Computed values

Crystal & Symmetry & Functional & Unscreened plasma energy of free electrons [eV] & Lowest plasmon [eV] & Sunlight absorbed by an opaque piece [%] & Daylight through a 10 nm film [%] & Mean interband ε2 from 800 to 2500 nm \\
\hline
MgNiPdSn & F-43m, #216 & r²SCAN & 6.88 & 14.59 & 38 & 39 & 4.1 \\